r²SCAN run on ordered In0.25Ga0.75 in Cmcm finished: heat of formation = 0.07 eV/atom
r²SCAN+U run on NiTl2GeO6 in C2/m finished: heat of formation = -1.23 eV/atom
r²SCAN run on Ir3Mo2Mg in P4/mmm finished: heat of formation = -0.34 eV/atom
r²SCAN run on TiHf2S4 in C2/m finished: heat of formation = -1.68 eV/atom
r²SCAN run on Sn2WTi5 in I4/mmm finished: heat of formation = -0.25 eV/atom
r²SCAN run on PdRh6Mo in P4/mmm finished: heat of formation = -0.11 eV/atom
r²SCAN run on ordered Hf0.2Ti0.8Mn in P4/mmm finished: heat of formation = -0.10 eV/atom
r²SCAN run on Sr3SiP4 in Pnma finished: heat of formation = -1.03 eV/atom
r²SCAN+rVV10 run on Ge(SO4)2·2H2O in P21/c finished: heat of formation = -1.37 eV/atom
r²SCAN run on TiPdZn in P-3m1 finished: heat of formation = -0.49 eV/atom
r²SCAN+U+rVV10 run on VFe2KCl8 in P-1 finished: heat of formation = -1.42 eV/atom
r²SCAN+rVV10 run on K8HI4Cl3 in R-3m finished: heat of formation = -1.71 eV/atom
r²SCAN run on Mn4YGe6 in I-42m finished: heat of formation = -0.13 eV/atom
r²SCAN+rVV10 run on XeNO3F in P21/c finished: heat of formation = -0.22 eV/atom
r²SCAN run on Zn3PtY3Si2 in P-62m finished: heat of formation = -0.83 eV/atom
r²SCAN run on LiRb2SbF6 in Fm-3m finished: heat of formation = -2.80 eV/atom
r²SCAN run on Fe5CoGe6 in P2/m finished: heat of formation = 0.01 eV/atom
r²SCAN run on Fr2NaAlF6 in R-3m finished: heat of formation = -3.39 eV/atom
r²SCAN run on Au4Ag2La3 in C2/m finished: heat of formation = -0.71 eV/atom
r²SCAN run on MnAgOS in P4/nmm finished: heat of formation = -1.02 eV/atom
r²SCAN+U run on PdMn2Cs4F12 in I41/amd finished: heat of formation = -2.77 eV/atom
r²SCAN+rVV10 run on SiBiP in P3m1 finished: heat of formation = -0.07 eV/atom
r²SCAN run on Bi3La3O11 in Pn-3 finished: heat of formation = -2.20 eV/atom
r²SCAN run on SnNb14Ti in P4/mmm finished: heat of formation = -0.03 eV/atom